First-principles data

compound	system	functional	remark	result
F substituting for one Rh atom 2.2 Å beneath the stepped Rh(211) surface	-	rev-vdW-DF2	this method missed its lab check on pure metals	substitution energy of F for Rh (F referenced to gas-phase HF minus ½ H₂, Rh to solid Rh) 3.32 eV; seg. energy (ref. like site at depth 4.5 Å, negative favors this site) -0.35 eV
underdense amorphous InGaZnO₄ of density 5.53 g/cm³	O atom (neighbours Ga at 1.85 Å (which has 4 O), Zn at 2.03 Å (3 O), In at 2.07 Å (5 O); 3.57 Å from the defect) at an O vacancy holding one H (charge +1; as H on metal; the missing O was bonded to 3 In and 1 Zn; nearest metals In at 1.8 Å, In at 2.5 Å, In at 2.8 Å, In at 2.9 Å and Zn at 3.0 Å)	LAK on r²SCAN geometries	such values missed their lab check; a learned potential made the glass	nuclear quadrupole coupling constant C_Q of ¹⁷O 5.25 MHz; quadrupolar asymmetry parameter ηQ 0.44